Simulation summary

r2SCAN+rVV10 on r2SCAN geometries run on interstitial Ga in amorphous Al2O3, charge +1, Fermi level at mid-gap, mean over cells' lowest sites (remark: not checked against measurements; a learned potential made the glass) finished: insertion energy relative to bulk Ga = 0.56 eV, incorporation energy relative to an isolated Ga atom = -2.47 eV
rev-vdW-DF2 on r2SCAN+rVV10 geometries run on ordinary-density a-SiO2 constructed with a bond-switching algorithm, one H2O molecule, at one cell's lowest site, centred 2.32 Å from the nearest atom of the undisturbed glass, closest contact H to O 1.85 Å (remark: not checked against measurements; the glass is a bond-switching model) finished: incorporation energy relative to the isolated gas species (negative if bound) = -0.50 eV
PBEsol on rescaled r2SCAN geometries run on scandium trialuminide (Pm-3m, no. 221), C at a vacancy trap on the Sc sublattice, C next to 4 Al and 1 Sc, including the vacancy's formation, C taken from diamond, removed Sc referred to the pure element (remark: not checked against measurements; a site further from the vacancy may bind it more) finished: solution energy E_sol excluding zero-point energy = 3.75 eV
r2SCAN on r2SCAN+rVV10 geometries run on amorphous hydrogenated silicon carbonitride (a-SiCN:H) containing 21 at.% hydrogen (Si46N32C26H28 model), one HCl molecule, at one cell's lowest site, centred 2.33 Å from the nearest atom of the undisturbed glass, closest contact H to H 1.31 Å (remark: not checked against measurements; the glass is a bond-switching model; for the intact gas, which may also react with the glass) finished: incorporation energy relative to the isolated gas species (negative if bound) = 0.05 eV
DFT (r2SCAN) run on ditantalum nitride (P-31m, no. 162), tin incorporated on the nitrogen sublattice (SnN), the lowest of the inequivalent sites, rich limits set by the pure elements or spontaneous vacancies, ignoring other compounds (remark: not checked against measurements) finished: dissolution energy of Sn from bulk Sn (Ta-rich) = 7.11 eV, dissolution energy of Sn from bulk Sn (N-rich) = 10.20 eV
HSE06 on r2SCAN geometries run on an extra Cu atom in amorphous SiOCN with 11% H, charge -1, Fermi level at mid-gap, mean over cells' lowest sites (remark: not checked against measurements; the glass is a bond-switching model) finished: incorporation energy relative to an isolated Cu atom = -0.81 eV
DFT (r2SCAN) run on titanium disilicide (Fddd, no. 70), lanthanum incorporated on the titanium sublattice (LaTi), rich limits set by the pure elements or spontaneous vacancies, ignoring other compounds (remark: not checked against measurements) finished: dissolution energy of La from bulk La (Ti-rich) = 4.58 eV, dissolution energy of La from bulk La (Si-rich) = 2.99 eV
DD-PBE0 on r2SCAN geometries run on additional Co atom in F-doped silica glass (SiOF) with 7% F, charge +1, Fermi level at mid-gap, mean over cells' lowest sites (remark: not checked against measurements; the glass is a bond-switching model) finished: incorporation energy relative to an isolated Co atom = -1.82 eV
PBEsol on r2SCAN geometries run on AlN2Ti (I41/amd, no. 141), manganese interstitial (Mn_{i}), an ordered alloy (remark: not checked against measurements) finished: E_sol(Mn) vs. bulk Mn = 7.34 eV
PBEsol on rescaled r2SCAN geometries run on titanium trialuminide (I4/mmm, no. 139), C at a vacancy trap on the Al sublattice, the lowest of the inequivalent Al sites, C next to 2 Ti and 3 Al, including the vacancy's formation, C taken from CH4 with release of H2, removed Al referred to the pure element (remark: not checked against measurements) finished: solution energy E_sol excluding zero-point energy = 3.79 eV, ΔE_sol (with r2SCAN ZPE correction) = 3.25 eV
r2SCAN+rVV10 on r2SCAN geometries run on interstitial Mo in amorphous TiO2, charge +5, Fermi level at mid-gap, mean over cells' lowest sites (remark: not checked against measurements; a learned potential made the glass) finished: insertion energy relative to bulk Mo = -4.70 eV, incorporation energy relative to an isolated Mo atom = -10.69 eV
PBEsol on rescaled r2SCAN geometries run on tantalum carbide (Fm-3m, no. 225), hydrogen interstitial (H_{i}), most stable site, H next to 1 C, H taken from H2 gas (remark: not checked against measurements) finished: solution energy E_sol excluding zero-point energy = 2.04 eV, ΔE_sol (with r2SCAN ZPE correction) = 2.20 eV
PBEsol on r2SCAN geometries run on titanium carbide (Fm-3m, no. 225), tungsten interstitial (W_{i}) (remark: not checked against measurements; a lower, disordered structure isn't counted; it pushes an atom of Ti off its site) finished: E_sol(W) vs. bulk W = 9.02 eV
DFT (r2SCAN) run on dimolybdenum carbide (Pbcn, no. 60), copper incorporated on the molybdenum sublattice (CuMo), rich limits set by the pure elements or spontaneous vacancies, ignoring other compounds (remark: not checked against measurements) finished: dissolution energy of Cu from bulk Cu (Mo-rich) = 1.65 eV, dissolution energy of Cu from bulk Cu (C-rich) = 1.39 eV
r2SCAN+rVV10 run on P-doped amorphous SiO2 (PSG) with eight Si atoms for every P atom (simulation cell Si32P4O74), one N2 molecule, at one cell's lowest site, centred 3.13 Å from the nearest atom of the undisturbed glass, closest contact N to O 3.08 Å (remark: not checked against measurements; the glass is a bond-switching model) finished: incorporation energy relative to the isolated gas species (negative if bound) = -0.27 eV, vibrational zero-point contribution to the solution energy E_sol = 0.03 eV
PBEsol on rescaled r2SCAN geometries run on tungsten mononitride (Pm-3m, no. 221), fluorine interstitial (F_{i}), most stable site, F takes a site of N and pushes that atom out, F next to 4 W and 1 N, host N displaced off the lattice sites, F taken from F2 gas (remark: not checked against measurements; the lowest interstitial has a host atom off its site, which may take a high barrier to reach; in the undisturbed crystal it would dissolve less, bind to vacancies much more strongly and perhaps move faster) finished: solution energy E_sol excluding zero-point energy = -0.72 eV, ΔE_sol (with r2SCAN ZPE correction) = -0.69 eV
PBEsol on r2SCAN geometries run on pentatitanium trisilicide (P63/mcm, no. 193), sodium incorporated on the titanium sublattice (NaTi), the lowest of the inequivalent sites, rich limits set by the pure elements or spontaneous vacancies, ignoring other compounds (remark: not checked against measurements) finished: dissolution energy of Na from bulk Na (Ti-rich) = 3.01 eV, dissolution energy of Na from bulk Na (Si-rich) = 1.66 eV
r2SCAN on r2SCAN+rVV10 geometries run on vitreous Si4O5N2, one CO molecule, at one cell's lowest site, centred 3.04 Å from the nearest atom of the undisturbed glass, closest contact C to O 2.93 Å (remark: not checked against measurements; a learned potential made the glass; for the intact gas, which may also react with the glass; a lower site may be missing) finished: incorporation energy relative to the isolated gas species (negative if bound) = -0.04 eV
PBE0-D3(BJ) on r2SCAN+rVV10 geometries run on amorphous hydrogenated silicon nitride (SiN:H) with 20 atomic percent hydrogen (simulation cell Si44N62H26), one Ne atom, at one cell's lowest site, centred 2.18 Å from the nearest atom of the undisturbed glass, closest contact Ne to H 2.26 Å (remark: not checked against measurements; the glass is a bond-switching model) finished: incorporation energy relative to the isolated gas species (negative if bound) = 0.09 eV
DFT (r2SCAN) run on extra zinc atom in organosilicate glass (SiCOH) with one methyl group per three Si, charge +1, Fermi level at mid-gap, mean over cells' lowest sites (remark: not checked against measurements; the glass is a bond-switching model) finished: insertion energy relative to bulk Zn = 2.42 eV, incorporation energy relative to an isolated Zn atom = 0.95 eV
DFT (r2SCAN) run on AlIr (Pm-3m, no. 221), nitrogen interstitial (N_{i}), most stable site without zero-point energy, N next to 4 Al and 2 Ir, N taken from N2 gas (remark: not checked against measurements; the real crystal is probably full of vacancies, unlike this ideal one) finished: solution energy E_sol excluding zero-point energy = 3.35 eV
RPBE on rescaled r2SCAN geometries run on ruthenium (P63/mmc, no. 194), bromine interstitial (Br_{i}), most stable site, Br next to 4 Ru, Br taken from HBr with release of H2 (remark: not checked against measurements; the small cell strains the interstitial, raising its energy) finished: solution energy E_sol excluding zero-point energy = 9.79 eV, ΔE_sol (with r2SCAN ZPE correction) = 9.82 eV
rev-vdW-DF2 on r2SCAN+rVV10 geometries run on vitreous Al2O3, one H2 molecule, at one cell's lowest site, centred 2.5 Å from the nearest atom of the undisturbed glass, closest contact H to O 2.28 Å (remark: not checked against measurements; a learned potential made the glass) finished: incorporation energy relative to the isolated gas species (negative if bound) = 0.21 eV
r2SCAN+rVV10 on r2SCAN geometries run on extra Bi atom in organosilicate low-k glass (SiCOH) with one methyl group bonded to each Si, charge 0, mean over cells' lowest sites (remark: not checked against measurements; the glass is a bond-switching model) finished: insertion energy relative to bulk Bi = 2.24 eV, incorporation energy relative to an isolated Bi atom = -0.31 eV
PBE0-D3(BJ) on r2SCAN+rVV10 geometries run on amorphous SiO2 with one OH group to six Si (modelled as Si36O75H6), one CH4 molecule, at one cell's lowest site, centred 3.34 Å from the nearest atom of the undisturbed glass, closest contact H to H 2.57 Å (remark: not checked against measurements; the glass is a bond-switching model) finished: incorporation energy relative to the isolated gas species (negative if bound) = -0.37 eV
r2SCAN+rVV10 on r2SCAN geometries run on an extra Pb atom in amorphous Al2O3, charge 0, mean over cells' lowest sites (remark: not checked against measurements; a learned potential made the glass; charge or spin leaves the guest in some cells) finished: insertion energy relative to bulk Pb = 2.99 eV, incorporation energy relative to an isolated Pb atom = -0.11 eV
PBEsol on r2SCAN geometries run on an extra Al atom in organosilicate glass (SiCOH) with CH2 as a quarter of its bridges, charge 0, mean over cells' lowest sites (remark: not checked against measurements; the glass is a bond-switching model) finished: insertion energy relative to bulk Al = 2.31 eV, incorporation energy relative to an isolated Al atom = -1.50 eV
optB86b-vdW on r2SCAN geometries run on zirconium nitride (Fm-3m, no. 225), zinc incorporated on the zirconium sublattice (ZnZr), rich limits set by the pure elements or spontaneous vacancies, ignoring other compounds (remark: not checked against measurements) finished: dissolution energy of Zn from bulk Zn (Zr-rich) = 3.55 eV, dissolution energy of Zn from bulk Zn (N-rich) = 0.73 eV
PBE0-D3(BJ) on r2SCAN+rVV10 geometries run on CH2-bridged OSG (SiCOH) with CH2 at 25% of the bridging sites (modeled as Si32C16O48H32), one triplet O2 molecule, at one cell's lowest site, centred 2.75 Å from the nearest atom of the undisturbed glass, closest contact O to H 2.65 Å (remark: not checked against measurements; the glass is a bond-switching model; the search can miss sites where the gas takes an electron or reacts) finished: incorporation energy relative to the isolated gas species (negative if bound) = -0.23 eV
PBEsol on r2SCAN geometries run on interstitial Na in amorphous Y2Si2O7, charge +1, Fermi level at mid-gap, mean over cells' lowest sites (remark: not checked against measurements; a learned potential made the glass; the glass settled further in some cells) finished: insertion energy relative to bulk Na = -1.83 eV, incorporation energy relative to an isolated Na atom = -2.98 eV
DFT (r2SCAN) run on interstitial Ru in amorphous HfO2, charge +3, Fermi level at mid-gap, mean over cells' lowest sites (remark: not checked against measurements; a learned potential made the glass) finished: insertion energy relative to bulk Ru = 3.32 eV, incorporation energy relative to an isolated Ru atom = -2.95 eV
PBEsol on rescaled r2SCAN geometries run on ScAl (Pm-3m), O trapped at a vacancy of Al, O next to 1 Al and 4 Sc, including the vacancy's formation, O taken from O2 gas, removed Al referred to the pure element (remark: not checked against measurements) finished: solution energy E_sol excluding zero-point energy = -3.80 eV, ΔE_sol (with r2SCAN ZPE correction) = -3.77 eV